Zn$_{3}$S$_{2}$Se (Imm2, orthorhombic); HSE06; theoretical minimum direct band gap 2.837 eV
SbN$_{9}$ (R$\bar{3}$, rhombohedral); HSE06+D3(BJ); theoretical minimum direct band gap 3.864 eV
GaSiCN (P3m1, trigonal); DD-RSH-CAM; theoretical minimum direct band gap 4.433 eV
HgZn$_{3}$S$_{4}$ (Cm, monoclinic), at 1.5 GPa; HSE06; theoretical minimum direct band gap 2.306 eV
YInGa2N4 (I-4), -3.6% biaxial strain in the (001) plane; HSE06; theoretical minimum direct band gap 2.755 eV
Ga$_{3}$AlN$_{3}$P (R3m, rhombohedral); M05; theoretical minimum direct band gap 1.738 eV
Sn$_{3}$ZnO$_{4}$ (Amm2, orthorhombic), -3% biaxial strain in the (001) plane; r²SCAN0; theoretical minimum direct band gap 3.538 eV
BaSrSc2Se6 (Cm), on the lattice of BaSrSc2Te6; HSE06; theoretical minimum direct band gap 3.074 eV
SnPtS$_{2}$TeSe (C2/m, monoclinic), -1.2% uniaxial strain along [010]; N12-SX; theoretical minimum direct band gap 1.487 eV
Al$_{2}$SeSCl$_{2}$ (P$\bar{1}$, triclinic); LDA; theoretical minimum direct band gap 3.381 eV
Al2WO6 (P-31m), -3.6% biaxial strain in the (0001) plane; r2SCAN; theoretical minimum direct band gap 3.468 eV
PbClI (P3m1, trigonal); r²SCAN-L; theoretical minimum direct band gap 2.905 eV
GaAl$_{2}$As$_{3}$ (P3m1, trigonal), +2.4% biaxial strain in the (11-20) plane; HSE06; theoretical minimum direct band gap 1.582 eV
Li2AcInSe3S (Cm); SCAN0; theoretical minimum direct band gap 4.344 eV
K$_{2}$BaSrI$_{6}$ (R3, rhombohedral); TASK; theoretical minimum direct band gap 6.529 eV
CdSnF$_{6}$ (Fm$\bar{3}$m, cubic), on the lattice of CaSnF6; HSE06; theoretical minimum direct band gap 5.906 eV
HgTl$_{2}$PbBr$_{4}$ (C2/m, monoclinic), -2.25% biaxial strain in the (010) plane; HSE06; theoretical minimum direct band gap 2.887 eV
ZnCN2 (I-42d); HSE06; theoretical minimum direct band gap 5.297 eV
4H-SiC, +0.8% uniaxial strain along [11-20]; HSE06; theoretical minimum direct band gap 4.421 eV [experimental value: unstrained SiC (3C, F-43m): smallest direct gap 6.0 eV (298 K)]
LiBiS2 (R-3m), -0.75% biaxial strain in the (0001) plane; r2SCAN; theoretical minimum direct band gap 1.809 eV
PbCdSnS$_{3}$ (P3m1, trigonal), -0.75% biaxial strain in the (0001) plane; HISS; theoretical minimum direct band gap 1.131 eV; strain-induced change in total energy 0.906 meV per atom; mean in-plane stress σ$_{∥}$ (positive = tensile) -0.830 GPa
Na$_{4}$BaSb$_{2}$ (R$\bar{3}$m, rhombohedral); evGW@r²SCAN; theoretical minimum direct band gap 1.878 eV
GaAlN$_{2}$ (Pmmn, orthorhombic), at 4 GPa; PBEsol; theoretical minimum direct band gap 2.519 eV
CdI2-type HfS$_{2}$, at 2 GPa; HSE06+D3(BJ); theoretical minimum direct band gap 2.668 eV